Calculated properties

Bi2ZnF12 (P-1), two-dimensional crystal, 1 monolayer
functional: BEEF-vdW
calculated energy gap: 2.65 eV

ordered Hf0.5Ti0.5FeIrGa (P-4m2)
functional: AM05
calculated energy gap: 0.00 eV

MgBa2As2 (Ibam), carbon replacing arsenic, site fraction 1/12
functional: DFT (PBEsol)
remark: doubtful: it relaxed to a cell whose proportions differ from the given one's by over 8%
net spin magnetization integrated over the cell: 1 Bohr magnetons
maximum local spin moment: 0.487 Bohr magnetons

TlPdGd (P-62m), (10-10) surface plane, 20.0 Å slab
functional: DFT (PBEsol)
work function Φ: 3.38 eV

CaPdPtGe2 (I-4m2), neutral Pt vacancy, 25-atom cell
functional: HSE06 hybrid DFT
DOS within ~0.4 eV of E_F: 0.392 states/eV per atom

ZrTi2Pt9 (P4/mmm), Ta substituting for Ti, 1 in 4
functional: r2SCAN meta-GGA
unit-cell parameter a: 3.964 Å
c-axis lattice parameter: 11.89 Å
doped-site bond distance d_avg, averaged over the 12 nearest neighbours: 2.788 Å
ΔV/V (per-atom volumes): 0.629 %

NbSn2S6 (R-3)
functional: vdW-DF
DOS within ~0.4 eV of E_F: 0.272 states/eV per atom

Al2CoTi2 (I4mm)
functional: r²SCAN+rVV10
DOS within ~0.4 eV of E_F: 0.743 states/eV per atom

WRhPt (Imm2), (100) surface, 6.8 Å film
functional: r²SCAN+SOC
remark: doubtful: it includes the strain energy of another functional's geometry
surface energy per unit area: 2.81 J m-2

La3IrPd2Sn3 (P-62m), neutral La interstitial, 27-atom cell
functional: r2SCAN meta-GGA
maximum displacement of a host atom from its unrelaxed position: 1.454 Å

CoAgCl3 (Cmc2_1), two-dimensional crystal, 1 monolayer
functional: PBEsol+DMFT
remark: not the ground state
largest screened d-shell local moment in the paramagnetic phase: 2.889 Bohr magnetons
maximum instantaneous local moment of a d shell: 2.909 Bohr magnetons

Cu3Ni2Mg (R-3m), (0001) surface plane, 12.5 Å slab
functional: HSEsol
work function Φ: 4.07 eV